Computed values

hybrid DFT (HSE06) predicts that MgPb3Se4 (Cmmm) has a calculated minimum direct energy gap of 0.72 eV and a calculated band gap with SOC of 0.00 eV.
r2SCAN+rVV10 predicts that GaRbSe3 (Cc) has a theoretical density of 4.31 g cm⁻³, an energy above the convex hull of competing phases of 28 meV atom⁻¹ and an E_coh of 3.28 eV atom⁻¹.